DFT results

r2SCAN meta-GGA gives an O atom (bonded to 1 Ga and 3 Zn; 2.51 Å from the defect) at an O vacancy with one H 2.2 Å away (charge -1; as H on metal; the missing O was bonded to 2 Ga and 2 Zn; the metals nearest to the vacant site are Ga at 1.4 Å, Ga at 1.6 Å, Zn at 2.1 Å, Zn at 2.6 Å and Zn at 2.7 Å) in Ga-Zn-O in the amorphous phase (Ga:Zn at. ratio 1:1) (remark: not checked against measurements; a learned potential made the glass; metals trap two of the electrons; without the cell's charged background, about 0.2 eV higher per unit of positive charge; with the core hole its sign may differ) an initial-state O 1s core-level shift (CLS) from the mean O binding energy in the defect-free film of 0.39 eV and a ΔE$_{B}$(O 1s, initial state) with respect to the same site in the defect-free cell of -0.41 eV.

r2SCAN meta-GGA predicts that an O atom (bonded to 4 Zn; 3.99 Å from the defect) at an O vacancy holding one H (charge +1; as H on metal; the missing O was bonded to 3 Zn; nearest metals Zn at 1.7 Å, Zn at 1.8 Å, Zn at 2.7 Å, Zn at 2.9 Å and Zn at 3.2 Å) in In-Zn-O in the amorphous phase (In:Zn at. ratio 1:2) (remark: not checked against measurements; a learned potential made the glass; without the cell's charged background, about 0.2 eV higher per unit of positive charge; with the core hole its sign may differ) has an initial-state O 1s core-level shift (CLS) from the mean O binding energy in the defect-free film of -0.10 eV and a ΔE$_{B}$(O 1s, initial state) with respect to the same site in the defect-free cell of -0.15 eV.

r2SCAN meta-GGA predicts that an O atom (of a hydroxyl; neighbours Zn at 2.07 Å (which has 5 O), In at 2.25 Å (6 O), In at 2.31 Å (6 O); H at 0.969 Å; 0.97 Å from the defect) at interstitial H (charge -1; as a hydroxyl; nearest metals Zn at 2.4 Å, In at 2.5 Å, Zn at 2.7 Å, In at 2.8 Å and In at 3.0 Å) in amorphous multicomponent oxide with In, Ga and Zn cations in a mole ratio of 4:1:1 (remark: not checked against measurements; a learned potential made the glass; it may ionize in a larger cell; metals trap two of the electrons, and in HSE06 such forms are almost never as stable as charge +1; without the cell's charged background, about 0.2 eV higher per unit of positive charge; with the core hole its sign may differ) has an initial-state O 1s core-level shift (CLS) from the mean O binding energy in the defect-free film of 0.69 eV and a ΔE$_{B}$(O 1s, initial state) with respect to the same site in the defect-free cell of 1.19 eV.

r2SCAN meta-GGA gives an O atom (bonded to 2 Ga and 2 Zn; 2.97 Å from the defect) at an O vacancy holding one H (charge +1; as H on metal; the missing O was bonded to 2 Ga and 1 Zn; nearest metals Ga at 1.8 Å, Zn at 2.0 Å, Ga at 2.8 Å, Zn at 3.3 Å and Ga at 3.5 Å) in amorphous multicomponent oxide with In, Ga and Zn cations in a mole ratio of 1:3:2 (remark: not checked against measurements; a learned potential made the glass; includes a lasting rearrangement of the glass; without the cell's charged background, about 0.2 eV higher per unit of positive charge; with the core hole its sign may differ) an initial-state O 1s core-level shift (CLS) from the mean O binding energy in the defect-free film of 0.02 eV and a ΔE$_{B}$(O 1s, initial state) with respect to the same site in the defect-free cell of -0.25 eV.

r2SCAN meta-GGA predicts that an O atom (bonded to 1 In and 2 Ga; 3.62 Å from the defect) at interstitial H (charge -1; as a hydroxyl; nearest metals Ga at 2.4 Å, Ga at 2.6 Å, Ga at 2.7 Å, Ga at 2.7 Å and Ga at 2.8 Å) in amorphous In-Ga oxide (In:Ga = 1:5) (remark: not checked against measurements; a learned potential made the glass; metals trap two of the electrons, and in HSE06 such forms are almost never as stable as charge +1; without the cell's charged background, about 0.2 eV higher per unit of positive charge; with the core hole its sign may differ) has an initial-state O 1s core-level shift (CLS) from the mean O binding energy in the defect-free film of 0.12 eV and a ΔE$_{B}$(O 1s, initial state) with respect to the same site in the defect-free cell of 0.13 eV.

r2SCAN meta-GGA gives an O atom (neighbours Ga at 1.82 Å (which has 4 O), Ga at 1.95 Å (4 O), Zn at 1.99 Å (4 O)) in Ga-Zn-O in the amorphous phase (Ga:Zn at. ratio 5:1) (no defects, quench #6) (remark: not checked against measurements; a learned potential made the glass) an initial-state O 1s core-level shift (CLS) from the mean O binding energy in the defect-free film of -0.06 eV.

r2SCAN meta-GGA gives an O atom (bonded to 4 Zn; to 1 In and 3 Zn without the defect; 2.70 Å from the defect) at interstitial H (charge -1; as a hydroxyl; nearest metals Zn at 2.4 Å, Zn at 2.6 Å, In at 2.7 Å, In at 2.8 Å and In at 2.8 Å) in In-Zn-O in the amorphous phase (In:Zn at. ratio 2:1) (remark: not checked against measurements; a learned potential made the glass; it may ionize in a larger cell; metals trap two of the electrons, and in HSE06 such forms are almost never as stable as charge +1; without the cell's charged background, about 0.2 eV higher per unit of positive charge; with the core hole its sign may differ) an initial-state O 1s core-level shift (CLS) from the mean O binding energy in the defect-free film of -0.11 eV and a ΔE$_{B}$(O 1s, initial state) with respect to the same site in the defect-free cell of -0.62 eV.

r2SCAN meta-GGA predicts that an O atom (bonded to 1 In and 2 Zn; 3.78 Å from the defect) at interstitial H (charge +1; as a hydroxyl; nearest metals Zn at 2.4 Å, Zn at 2.5 Å, Zn at 2.5 Å, Zn at 2.6 Å and Zn at 2.6 Å) in In-Zn-O in the amorphous phase (In:Zn at. ratio 1:5) (remark: not checked against measurements; a learned potential made the glass; includes a lasting rearrangement of the glass; without the cell's charged background, about 0.2 eV higher per unit of positive charge; with the core hole its sign may differ) has an initial-state O 1s core-level shift (CLS) from the mean O binding energy in the defect-free film of -0.82 eV and a ΔE$_{B}$(O 1s, initial state) with respect to the same site in the defect-free cell of -0.07 eV.

r2SCAN meta-GGA predicts that an O atom (bonded to 3 Ga; 3.99 Å from the defect) at interstitial H (charge -1; as a hydroxyl; nearest metals Ga at 2.2 Å, Ga at 2.2 Å, Zn at 2.4 Å, Ga at 2.9 Å and Ga at 3.1 Å) in amorphous Ga-Zn oxide (Ga:Zn = 2:1) (remark: not checked against measurements; a learned potential made the glass; metals trap two of the electrons; without the cell's charged background, about 0.2 eV higher per unit of positive charge; with the core hole its sign may differ) has an initial-state O 1s core-level shift (CLS) from the mean O binding energy in the defect-free film of 0.95 eV and a ΔE$_{B}$(O 1s, initial state) with respect to the same site in the defect-free cell of 0.73 eV.

r2SCAN meta-GGA predicts that an O atom (bonded to 1 In and 2 Ga; to 2 In and 2 Ga without the defect; 3.40 Å from the defect) at an O vacancy (charge +2; the missing O was bonded to 3 Ga; nearest metals Ga at 2.4 Å, Ga at 2.7 Å, Ga at 2.9 Å, Ga at 3.3 Å and Ga at 3.5 Å) in amorphous multicomponent oxide with In, Ga and Zn cations in a mole ratio of 1:4:1 (remark: not checked against measurements; a learned potential made the glass; without the cell's charged background, about 0.2 eV higher per unit of positive charge; with the core hole its sign may differ) has an initial-state O 1s core-level shift (CLS) from the mean O binding energy in the defect-free film of 0.32 eV and a ΔE$_{B}$(O 1s, initial state) with respect to the same site in the defect-free cell of -0.07 eV.

r2SCAN meta-GGA gives an O atom (bonded to 2 In, 1 Ga and 1 Zn; 3.61 Å from the defect) at interstitial H (charge -1; as a hydroxyl; nearest metals Zn at 2.3 Å, Zn at 2.4 Å, In at 2.4 Å, Zn at 2.5 Å and Ga at 3.3 Å) in amorphous In-Ga-Zn oxide (In:Ga:Zn = 2:1:2) (remark: not checked against measurements; a learned potential made the glass; it may ionize in a larger cell; metals trap two of the electrons, and in HSE06 such forms are almost never as stable as charge +1; without the cell's charged background, about 0.2 eV higher per unit of positive charge; with the core hole its sign may differ) an initial-state O 1s core-level shift (CLS) from the mean O binding energy in the defect-free film of 0.66 eV and a ΔE$_{B}$(O 1s, initial state) with respect to the same site in the defect-free cell of -0.01 eV.

r2SCAN meta-GGA predicts that an O atom (bonded to 4 In; 3.77 Å from the defect) at interstitial H (charge -1; as a hydroxyl; nearest metals In at 2.5 Å, In at 2.6 Å, In at 2.8 Å, In at 3.0 Å and In at 3.3 Å) in In-Ga-O in the amorphous phase (In:Ga at. ratio 3:1) (remark: not checked against measurements; a learned potential made the glass; it may ionize in a larger cell; metals trap two of the electrons, and in HSE06 such forms are almost never as stable as charge +1; without the cell's charged background, about 0.2 eV higher per unit of positive charge; with the core hole its sign may differ) has an initial-state O 1s core-level shift (CLS) from the mean O binding energy in the defect-free film of -0.67 eV and a ΔE$_{B}$(O 1s, initial state) with respect to the same site in the defect-free cell of 0.11 eV.

r2SCAN meta-GGA gives an O atom (bonded to 2 In and 2 Zn; 2.58 Å from the defect) at an O vacancy with one H 4.8 Å away (charge -1; as H on metal; the missing O was bonded to 1 In and 2 Zn; the metals nearest to the vacant site are In at 1.4 Å, Zn at 2.0 Å, Zn at 2.5 Å, Zn at 3.1 Å and Zn at 3.3 Å) in amorphous In-Ga-Zn oxide (In:Ga:Zn = 1:1:2) (remark: not checked against measurements; a learned potential made the glass; metals trap two of the electrons, and in HSE06 such forms are almost never as stable as charge +1; without the cell's charged background, about 0.2 eV higher per unit of positive charge; with the core hole its sign may differ) an initial-state O 1s core-level shift (CLS) from the mean O binding energy in the defect-free film of -0.39 eV and a ΔE$_{B}$(O 1s, initial state) with respect to the same site in the defect-free cell of -0.21 eV.

r2SCAN meta-GGA predicts that an O atom (of a hydroxyl; neighbours Ga at 1.84 Å (which has 4 O), Zn at 2.11 Å (5 O); H at 0.989 Å; 0.99 Å from the defect) at an O vacancy holding two H (charge +2; as one H on metal and a hydroxyl; the missing O was bonded to 2 Ga and 1 Zn; nearest metals Ga at 1.7 Å, Zn at 2.1 Å, Ga at 2.9 Å, Ga at 3.1 Å and Zn at 3.3 Å) in amorphous In-Ga-Zn oxide (In:Ga:Zn = 1:2:1) (remark: not checked against measurements; a learned potential made the glass; includes a lasting rearrangement of the glass; without the cell's charged background, about 0.2 eV higher per unit of positive charge; with the core hole its sign may differ) has an initial-state O 1s core-level shift (CLS) from the mean O binding energy in the defect-free film of 0.48 eV and a ΔE$_{B}$(O 1s, initial state) with respect to the same site in the defect-free cell of 1.21 eV.

r2SCAN meta-GGA gives an O atom (bonded to 3 Ga; 3.10 Å from the defect) at an O vacancy (charge +2; the missing O was bonded to 3 Ga; nearest metals Ga at 1.9 Å, Ga at 1.9 Å, Ga at 2.0 Å, Ga at 3.1 Å and Ga at 3.2 Å) in glassy Ga$_{2}$O$_{3}$ (remark: not checked against measurements; a learned potential made the glass; without the cell's charged background, about 0.2 eV higher per unit of positive charge; with the core hole its sign may differ) an initial-state O 1s core-level shift (CLS) from the mean O binding energy in the defect-free film of 0.32 eV and a ΔE$_{B}$(O 1s, initial state) with respect to the same site in the defect-free cell of 0.53 eV.

r2SCAN meta-GGA gives an O atom (bonded to 1 In and 2 Ga; to 2 In and 2 Ga without the defect; 3.69 Å from the defect) at an O vacancy with one H 3.7 Å away (charge +1; as H on metal; the missing O was bonded to 3 In and 2 Zn; the metals nearest to the vacant site are Zn at 2.2 Å, In at 2.2 Å, In at 2.3 Å, In at 2.5 Å and Zn at 2.5 Å) in amorphous multicomponent oxide with In, Ga and Zn cations in a mole ratio of 2:1:3 (remark: not checked against measurements; a learned potential made the glass; without the cell's charged background, about 0.2 eV higher per unit of positive charge; with the core hole its sign may differ) an initial-state O 1s core-level shift (CLS) from the mean O binding energy in the defect-free film of 0.52 eV and a ΔE$_{B}$(O 1s, initial state) with respect to the same site in the defect-free cell of -0.14 eV.

r2SCAN meta-GGA gives an O atom (bonded to 2 In and 2 Ga; 2.69 Å from the defect) at an O vacancy holding one H (charge +1; as H on metal; the missing O was bonded to 1 In and 2 Ga; nearest metals In at 1.6 Å, Ga at 1.9 Å, Ga at 3.2 Å, In at 3.2 Å and Ga at 3.3 Å) in In-Ga-O in the amorphous phase (In:Ga at. ratio 2:1) (remark: not checked against measurements; a learned potential made the glass; includes a lasting rearrangement of the glass; without the cell's charged background, about 0.2 eV higher per unit of positive charge; with the core hole its sign may differ) an initial-state O 1s core-level shift (CLS) from the mean O binding energy in the defect-free film of -0.25 eV and a ΔE$_{B}$(O 1s, initial state) with respect to the same site in the defect-free cell of -0.13 eV.

r2SCAN meta-GGA predicts that an O atom (bonded to 3 In and 1 Zn; 3.99 Å from the defect) at interstitial H (charge +1; as a hydroxyl; nearest metals Zn at 2.5 Å, In at 2.6 Å, In at 2.6 Å, In at 2.7 Å and In at 3.1 Å) in In-Zn-O in the amorphous phase (In:Zn at. ratio 1:1) (remark: not checked against measurements; a learned potential made the glass; includes a lasting rearrangement of the glass; without the cell's charged background, about 0.2 eV higher per unit of positive charge; with the core hole its sign may differ) has an initial-state O 1s core-level shift (CLS) from the mean O binding energy in the defect-free film of 0.14 eV and a ΔE$_{B}$(O 1s, initial state) with respect to the same site in the defect-free cell of -0.01 eV.